Simulation summary

Calculations on NiSbTe4 [P2/m] (+1.6% biaxial strain in the (010) plane, other dimensions held) with LDA (VWN) yield a density of states within about 0.2 eV of the Fermi energy of 0.599 states/eV per atom.
Calculations on YReRh2Si2 [Cmmm] with optB88-vdW yield a density of states within about 0.2 eV of the Fermi energy of 0.701 states/eV per atom.